First-principles data

[WC] YSb2O4Cl [P4/mmm]: computed bandgap energy = 0.7 eV
[HSE06+BSE] RbAlS2 [Ama2]: median optical transition energy = 6.787 eV
[PBEsol] BaCoZn3 [Pm-3m]: cell volume per atom = 21 Å3/atom
[PBEsol] SrNi2SiGe [I4mm]: enthalpy of formation = -0.6 eV atom⁻¹
[r2SCAN] ordered Mg0.5Cd0.5S0.875Se0.125 [P3m1], cell parameters taken from Mg4Zn4S7Se: computed bandgap energy = 2.6 eV
[HSE06+D3] Ge2H8NO2P [P21/c]: density = 2.211 g/cc, average nearest-neighbor distance ⟨dNN⟩ = 1.381 Å, lattice constant a = 6.421 Å, cell parameter along the b axis = 6.836 Å, lattice parameter c = 15.81 Å, conventional unit-cell parameter β = 94.50 deg
[DSH] GaAl4As5 [I-4m2]: computed minimum direct band gap = 2.353 eV
[PET-MAD-S 1.6 (machine-learned potential)] Sc2Ti2Ir3 [R-3m], +3% strain along [1-100], no Poisson relaxation: total energy per atom referenced to zero strain = 11.54 meV per atom, uniaxial stress (tension positive) = 6.710 GPa
[PBEsol] Hf2Co6C [Fm-3m], spins alternating (111) planes: density = 11.89 g/cc, average nearest-neighbor distance ⟨dNN⟩ = 2.048 Å
[SCAN+rVV10] ordered Hf0.8Zr0.2S1.6Te0.4 [C2/m], at a pressure of 1 GPa: computed bandgap energy = 0.0 eV
[r2SCAN] Cs2NaP [P63/mmc], on the lattice of Rb2NaP: computed minimum direct band gap = 1.149 eV
[r2SCAN] LaCo12 [I4/mmm]: enthalpy of formation = 0.0 eV atom⁻¹
[PBEsol] TiWNbC3 [P3m1]: enthalpy of formation = -0.5 eV atom⁻¹
[rev-vdW-DF2] C2Cl4 [P2_1/c], at a pressure of 2 GPa: computed minimum direct band gap = 3.318 eV
[GFN1-xTB (tight binding)] IrPd7 [Fm-3m]: cell volume per atom = 16 Å3/atom
[r2SCAN] V6Ga2C [I4/mmm], (100) biaxial strain, ε∥ = +1.5%, ε⊥ = 0: computed bandgap energy = 0.0 eV
[PBEsol] CsRbLa2O4 [P-6m2]: incompressibility = 71 GPa
[HSE06] ordered Sc4.5Al1.5N [P-3m1], at a pressure of 8 GPa (remark: doubtful: the average over energy may be far from the value at the Fermi level itself, and can even change the other way): D(E) averaged from about 0.4 eV below to about 0.4 eV above EF = 0.604 states/eV per atom
[optB88-vdW] ordered AsSbS1.5Te1.5 [P2/m]: computed bandgap energy = 0.0 eV
[PBEsol] CoRuAgCu [Pmm2]: cell volume per atom = 13 Å3/atom
[HSE06] CdAl4Sb4Se [R3m]: computed minimum direct band gap = 1.521 eV, directionally averaged hole effective mass (harmonic mean) = 0.231 m₀
[WC] 3R graphite (C), [0001] axis strained uniaxially by -2%: computed bandgap energy = 0.0 eV; vs experimental value: unstrained C (phase not stated): band gap 5.3 eV
[r2SCAN+rVV10] ScGeTe4 [Cmc21], at 3 GPa: computed bandgap energy = 0.0 eV
[PBEsol+DMFT] ordered BaTa0.5Nb0.5O3 [P4/mmm]: computed bandgap energy = 0.0 eV